Calculated properties

Q: What does r2SCAN on HSE06 geometries give for a Cr_Ga center in zinc-blende gallium arsenide (space group F4̄3m) (charge 0, spin 3/2, about C3v symmetry, nucleus: As with 4 Ga at 2.45 Å, 6.25 Å from the atom with the most spin, mean of 3 alike) (remark: the isotropic part lacks core polarization; in a test radical the isotropic part was over 25% off the all-electron value)?
A: The isotropic ⁷⁵As hyperfine coupling a is 8.49 MHz and the axial ⁷⁵As hyperfine coupling b (A∥ = a + 2b) is -0.17 MHz.